DFT results

According to GGA-PBEsol, Ta2MnRu in Fm-3m has a volume per atom of 14.7 A^3/atom. According to r2SCAN meta-GGA, Si2Ge3 in C2/m has a volume per atom of 21.6 A^3/atom. According to SevenNet-l3i5+D3(BJ) (machine-learned potential), BeZnSeTe in R3m has a volume per atom of 22.5 A^3/atom. According to GGA-PBEsol, Au2AgCoIn2 in C2 (remark: not the ground state) has a volume per atom of 17.8 A^3/atom. According to rev-vdW-DF2, Sr2LiSi in Amm2 has a volume per atom of 31.1 A^3/atom. According to r2SCAN+D3(BJ)-ATM, Sr5CaO6 in C2/m has a volume per atom of 16.5 A^3/atom. According to SOGGA, Hf4RuCo in I422 has a volume per atom of 18.1 A^3/atom. At the OFR2 level, AgMg5 in P-62m shows a volume per atom of 20.1 A^3/atom.